First-principles data

With HSE06 hybrid DFT, we obtain for hexagonal RbLi₂Sc₃O₆ (space group P6₃/mmc, No. 194) a calculated band-gap energy of 5.20 eV.

Calculations on monoclinic strontium carbide with HSE06 hybrid DFT yield a calculated band-gap energy of 3.48 eV.